DFT results

crystal	space group	system	functional	magnetization M [μB per atom]
orthorhombic LuVB4	Pbam, orthorhombic	-	DFT-PBE	0.00
orthorhombic K2LiFeO3	Cmme, orthorhombic	-	PBE+U	0.00
orthorhombic MnGe3S2Se2	Imm2, orthorhombic	biaxially strained by +3% in the (001) plane, cell otherwise fixed	DFT (LDA)	0.62
trigonal CoAg	P3m1, trigonal	-	revTPSS	0.85